First-principles data

Au<sub>7</sub>Ni<sub>2</sub> (P-31m)
functional: HSEsol+SOC
density of states within about 0.2 eV of the Fermi level: 0.385 states/eV per atom

HfAu<sub>4</sub> (I4/mmm), same cell size and shape as NbAu<sub>4</sub>
functional: AM05
density of states within about 0.2 eV of the Fermi level: 0.525 states/eV per atom